a-InGaZnO4 at a low density of 5.53 g/cm³, O atom (bonded to 2 Ga and 1 Zn at 1.86 to 2.20 Å), undefected host, quenched structure no. 4
functional: HSE06 on r2SCAN geometries
remark: such values missed their lab check; a learned potential made the glass
¹⁷O quadrupolar coupling constant C_Q: 6.63 MHz

clean Si(001)-(2×1) surface, εxx = εyy = −1.5%, reaction Al (adatom) + Si (top layer) → Al (top layer) + Si (adatom) (an adatom's exchange into the top layer), 2.29 nm² supercell
functional: r2SCAN+rVV10
zero-point correction to the activation barrier: -0.02 eV
zero-point vibrational contribution to the energy of reaction: 0.00 eV

amorphous form of In2O3, O atom (bonded to 3 In at 2.09 to 2.15 Å), undefected host, quenched structure no. 3
functional: r²SCAN
remark: such values missed their lab check; a learned potential made the glass
¹⁷O quadrupolar coupling constant C_Q: 4.89 MHz
quadrupole asymmetry parameter η: 0.60

the reaction SiHN(CH3)2* → N(CH3)2* + SiH* on Mo(111)
functional: harmonic transition-state theory on RPBE//rev-vdW-DF2
log10(kf/s⁻¹) at 200 °C: 9.7
log10(kf/s⁻¹) at 300 °C: 10.4
log10(kf/s⁻¹) at 400 °C: 10.9
log10 kb (s⁻¹ per site, unit coverages) at 300 °C: 8.6

rhombohedral Bi2Te3 [R-3m], Cr(Bi)
functional: r2SCAN+rVV10
shortest Cr–Te bond length, q = 0: 2.80 Å
Cr dopant offset from the lattice site at q = 0: 0.31 Å
shortest Cr–Te bond length, q = -1: 2.82 Å
Cr dopant offset from the lattice site at q = -1: 0.22 Å

clean (0001) surface of hexagonal La2O3, surface O atom (bonded to 3 La, and to Si of the adsorbate; 0.5 Å above the adsorbate-free surface's top heavy atom) beside the adsorbed product of the step SiMe3(NMe2) → SiMe3* + NMe2*, θ = 0.83 nm⁻²
functional: r2SCAN+rVV10
remark: the product may have lower forms
shortest O-La bond distance: 2.61 Å
max. O-La bond distance: 2.65 Å
bond length between surface O and adsorbate Si: 1.65 Å

pristine TiN(100), reaction Ru(EtCp)(dmpd) → Ru(EtCp)* + dmpd* (Ru(EtCp)(dmpd) = (2,4-dimethylpentadienyl)(ethylcyclopentadienyl)ruthenium) at a full inhibitor layer of acetic acid (bound by AcOH → C2H3O2* + ½ H2; 5.6 per nm²), less one molecule per cell,, cell footprint 1.78 nm², gas pressure set to 10 Pa
functional: transition-state theory on rev-vdW-DF2//r2SCAN+rVV10
remark: not checked against measurements; a product has no bond to the surface, and might desorb; from a constrained structure, not a true saddle; with estimated vibrations
base-10 logarithm of the reverse rate coefficient in s⁻¹ at 250 °C: -3.7

amorphous In-Zn oxide (In:Zn = 1:1), In atom (bonded to 6 O; 3.81 Å from the defect) at interstitial H (charge -1; as H on metal; nearest metals In at 1.7 Å, In at 1.9 Å, In at 2.7 Å, In at 2.8 Å and In at 3.4 Å)
functional: r²SCAN
remark: such values missed their lab check, which had only other elements; a learned potential made the glass; usually not the lowest form at this charge
QCC C_Q for In-115: 244 MHz
quadrupole asymmetry parameter η: 0.25

ZrO2 (T phase, P42/nmc symmetry), in-plane cell vectors of the polar phase's (011) plane scaled by -1% biaxial strain, own orientation of lowest energy
functional: r²SCAN
remark: the same calculation in r2SCAN+rVV10 missed its lab check
mean static dielectric constant at fixed strain: 62.9
static κ normal to the film at fixed strain, in-plane fourfold axis: 117.1
minimum principal static dielectric constant (clamped, constant strain): 17.9
intermediate principal component of the static permittivity tensor (clamped): 53.6
largest principal static dielectric constant at fixed strain: 117.1

Ho-doped tetragonal (P42/nmc) Hf0.5Zr0.5O2 with Ho on 6.25% of cation sites and compensating vacancies on 1.56% of O sites, σ = 0, single SQS configuration, Hf15Zr15Ho2O63
functional: r2SCAN+rVV10
remark: this method missed its lab check
mean static dielectric constant at fixed strain: 46.5
minimum principal static dielectric constant (clamped, constant strain): 20.6
intermediate principal component of the static permittivity tensor (clamped): 54.0
largest principal static dielectric constant at fixed strain: 64.8

wurtzite GaN with Lu on 8.33% of the cation sites, (0001) film at -2% biaxial strain, one quasi-random Ga44Lu4N48 cell, lowest unconstrained path found for polarization reversal in 48 formula units
functional: r2SCAN+rVV10
remark: not checked against measurements
transition-state energy for polarization switching, relative to the initial polar state: 116.5 meV per formula unit

anatase TiO2 [I41/amd], Al on Ti's site next to a vacancy of O, charge +2, spin 1/2, about C1 symmetry
functional: DD-PBE0 on HSE06 geometries
remark: the defect's images may have set the spin's place
N↑ − N↓ summed over all Al atoms: 0.00 electrons
N↑ − N↓ summed over all O atoms: 1.07 electrons
N↑ − N↓ summed over all Ti atoms: -0.07 electrons

wurtzite-structure AlN containing 12.5 at.% gallium and 12.5 at.% yttrium relative to total cations, σ = 0, single SQS configuration, Al36Ga6Y6N48
functional: r²SCAN
remark: the same calculation in HSE06 missed its lab check
computed Eg (counting any defect levels): 3.66 eV

reaction Ir(C2H4)2(Cp)* + H* → Ir(C2H4)2* + CpH* on Al/Ir-terminated IrAl(110)
functional: harmonic transition-state theory on r2SCAN+rVV10//rev-vdW-DF2
remark: the same calculation in rev-vdW-DF2 missed its lab check on barriers; DFT didn't follow the whole path
log10 of the forward rate coefficient in s⁻¹ per surface site at 200 °C, for unit coverages of the reactants: -0.3
log10 of the forward rate coefficient in s⁻¹ per surface site at 300 °C, for unit coverages of the reactants: 1.5
log10 of the forward rate coefficient in s⁻¹ per surface site at 400 °C, for unit coverages of the reactants: 2.8
log10 kb (s⁻¹ per site, unit coverages) at 300 °C: -17.0

gaseous Zn(tBu)2, name: bis(tert-butyl)zinc
functional: ωB97M-V//ωB97X-D3(BJ)
remark: not checked against measurements
adiabatic ionization energy: 7.34 eV

(2×1) Si(100) with one hydrogen atom chemisorbed on each atom of the surface dimers, etch step (*Si)2(*SiH)Si(OH) + HF(g) → (*Si)(*SiH)SiF(OH) + *SiH (HF breaking the Si-Si back bond), cell area 1.18 nm²
functional: r2SCAN+rVV10
change Δp in the outward component of the cell's electric dipole moment from the starting surface to the activated complex: -0.15 e Å
q_Hirshfeld(reacting F, TS): -0.21 e
q_Hirshfeld(reacting H, TS): 0.01 e
dipole change Δμ per cell along the outward surface normal (adsorbed-product state minus starting surface): 0.01 e Å